At the HSE06 hybrid DFT level, tetragonal ordered Sn0.5Si0.5S2 [I-4] (remark: doubtful) shows a mean electron effective mass of 0.50 m_e.